First-principles data

1. w-AlN, Mg atom occupying an Al lattice site adjacent to a Mg atom occupying an Al lattice site (Mg$_{\mathrm{Al}}$–Mg$_{\mathrm{Al}}$), charge -1, spin 1/2, about Cs symmetry, nucleus: N with 4 Al at 1.88 to 1.90 Å, 2.94 Å from the atom with the most spin, mean of 2 alike: HSE06 ¹⁴N isotropic hyperfine coupling constant 1.32 MHz, dipolar hyperfine coupling T of ¹⁴N (A∥ = A$_{iso}$ + 2T) 1.58 MHz, C$_{Q}$(¹⁴N) 0.12 MHz, asymmetry parameter η 0.58, spin density integrated over the atom's Voronoi cell 0.026 electrons, PAW-sphere s spin population of the atom 0.001 electrons